First-principles data

Cr2PoTe2 [C2/c]
functional: r²SCAN
volume: 26.6 Å³/atom

CoSi2Bi [Pmmn]
functional: r2SCAN+rVV10
volume: 18.4 Å³/atom

Nb6C [P-1]
functional: r²SCAN
volume: 16.5 Å³/atom

Co4Ge5 [C2/m]
functional: r²SCAN
volume: 13.8 Å³/atom

CaY2O4 [I-42d]
functional: r²SCAN
volume: 12.5 Å³/atom

HgBe3O4 [I-4m2]
functional: r2SCAN+rVV10
volume: 9.2 Å³/atom

CoScZrO5 [P-1]
functional: r2SCAN+U
volume: 10.7 Å³/atom

Be(SCN)2 [P3m1]
functional: r2SCAN+rVV10
volume: 14.5 Å³/atom

NbMoSn2 [P2/c]
functional: r²SCAN
volume: 25.5 Å³/atom

TaF [P-1]
functional: r²SCAN
volume: 17.0 Å³/atom

LaCu3Sb2 [P21/m]
functional: r2SCAN+rVV10
volume: 20.2 Å³/atom

MgZrSe3 [P63/mmc]
functional: r2SCAN+rVV10
volume: 26.8 Å³/atom

Ti2ReO6 [Pbcn]
functional: r²SCAN
volume: 10.5 Å³/atom

Mn2SiTe4 [Pccm]
functional: r2SCANh
volume: 34.4 Å³/atom

BiRuTaO7 [Pnma]
functional: r2SCAN+rVV10
volume: 12.2 Å³/atom

InNbTe3 [Pc]
functional: r2SCAN+rVV10
volume: 29.7 Å³/atom